Simulation summary

gas-phase dissociation GaF3(NCMe) → GaF3 + MeCN, NCMe: acetonitrile | CCSD(T)//ωB97X-D3(BJ) (remark: not checked against measurements) | bond dissociation energy at 0 K 1.18 eV
intermediate of the gas-phase ligand exchange In(CH3)3 + Al(N(CH3)2)3 → In(N(CH3)2)(CH3)2 + Al(N(CH3)2)2(CH3), S = 0, new bonds formed and old bonds not yet broken | PBE0-D3(BJ)//ωB97X-D3(BJ) (remark: not checked against measurements) | enthalpy at 298 K relative to the separated reactants -102.0 kJ/mol
AlH(CH3) adsorbed on Al-terminated γ-TiAl(110) precovered with 17.5 F per nm², 1.37 nm² of surface per periodic cell | optB88-vdW//rev-vdW-DF2 (remark: the same calculation in rev-vdW-DF2 missed its lab check on clean surfaces; the surface itself rearranges; the layer rearranges into a lower form than its reference; the search may have missed a lower arrangement of the layer; may include a further rebuilding of the surface; it binds differently on the clean surface) | change in adsorption energy from the clean surface (positive if weaker) 0.28 eV
the reaction SiH2I2* → SiH2I* + I* on Si-terminated MnP-type RhSi(011) (axes b < a < c) precovered with 4.4 CH2CHCH2 per nm², 1.58 nm² cell | harmonic transition-state theory on RPBE//rev-vdW-DF2 (remark: the layer rearranges into a higher form than its reference, and a lower one may exist; a lower path may have been missed; the saddle is mainly another motion than the bond's breaking; the reactant is unbound in this method, so this means little) | log10 of the forward rate constant in s⁻¹ (200 °C) -24.9 | log10 of the forward rate constant in s⁻¹ (300 °C) -18.4 | log10 of the forward rate constant in s⁻¹ (400 °C) -13.8
amorphous In-Ga-Zn oxide (In:Ga:Zn = 1:2:1), O atom (bonded to 2 Ga and 1 Zn; 3.25 Å from the defect) at an O vacancy holding one H (charge -1; as H on metal; the missing O was bonded to 1 In, 1 Ga and 1 Zn; nearest metals In at 1.6 Å, Zn at 1.9 Å, Ga at 2.1 Å, Ga at 3.1 Å and Ga at 3.3 Å) | LAK on r2SCAN geometries (remark: such values missed their lab check; a learned potential made the glass; it may ionize in a larger cell; metals trap two of the electrons, and in HSE06 such forms are almost never as stable as charge +1; includes a lasting rearrangement of the glass) | quadrupole coupling C_Q of ¹⁷O 4.84 MHz
cleavage of the Si–N bond in the silicon nitride model cluster Si(OH)3-NHSi(OH)3 by aqueous OH⁻ in the presence of N(CH3)4⁺, associative route in 1 M pre-associated etchant with 3 extra explicit solvent waters | ωB97M-V/C-PCM//B3LYP-D4 (remark: this method missed its lab check) | Gibbs energy of the reactant complex relative to the separated reactants (25 °C) -37.8 kJ/mol | Gibbs energy of the first transition state relative to the separated reactants (Si-O forms and H transfer, 25 °C) 11.2 kJ/mol | Gibbs energy of the first intermediate relative to the separated reactants (adduct, 25 °C) -7.3 kJ/mol | Gibbs energy of the second transition state relative to the separated reactants (H transfer, 25 °C) 16.9 kJ/mol | Gibbs energy of the second intermediate relative to the separated reactants (adduct, 25 °C) -28.8 kJ/mol | Gibbs energy of the third transition state relative to the separated reactants (Si-N breaks, 25 °C) -24.5 kJ/mol
2H-WSe2 (P63/mmc) with Br on 6.25% of the Se sites (2.0×10²¹ cm⁻³), bulk layered crystal, periodic array of neutral dopants, at the undoped r2SCAN+rVV10 lattice, no spin-orbit coupling | TASK on r2SCAN+rVV10 geometries (remark: not checked against measurements) | energy of the conduction valley at 0.25 of the way from K to H relative to the band edge (undoped host) 0.096 eV | change on doping in the energy of the conduction valley at 0.25 of the way from K to H relative to the band edge 0.265 eV | depth of the valence valley at K below the valence band edge (undoped host) 0.222 eV | change on doping in the depth of the valence valley at K below the valence band edge -0.053 eV
W self-diffusion along the Σ9 (221)[1-10] symmetric tilt grain boundary in bcc W | DFT (r2SCAN) (remark: this method missed its lab check; may depend on the cell's width) | formation energy of the W self-interstitial 0.63 eV